DFT results

| formula | case | functional | remark | ΔE = E_final − E_initial [eV] |
|---|---|---|---|---|
| three-coordinated Si defect (2 × Si, 1 × O neighbors) near the interface of Si(001) with HfO2 | 0.6 Å into the Si from interface 2, the lower (001) face of Si against HfO2, total charge -1, reaction: Si-H + H in a bond of the channel → bare Si + H2 | DFT-r2SCAN | one path at one site in one model; the bonds that change differ from those named; an end point may not be fully relaxed; the path dips below its end; the reactants have a lower arrangement; the same calculation in HSE06 missed its lab check | 0.27 |